1. H-Ge(111) with one Ge-H bond on each topmost Ge atom, recoil ejection of GeH from the surface, 7.214 eV of recoil energy imparted along the outward normal to the entire GeH moiety, attached via 3 Ge–Ge bonds with its Ge lying 1.55 Å beneath the topmost atom, 1.25 nm² simulation cell, 0 K, single run: r2SCAN molecular dynamics greatest force pulling the GeH back 4.18 eV/Å, rise of the GeH at the greatest force 1.06 Å, angle of its flight from the normal (as the GeH comes clear) 4 degrees, kinetic energy of its lateral motion (as the GeH comes clear) 0.00 eV, kinetic energy of its rotation and vibration (as the GeH comes clear) 0.19 eV, kinetic energy of the slab (as the GeH comes clear) 0.19 eV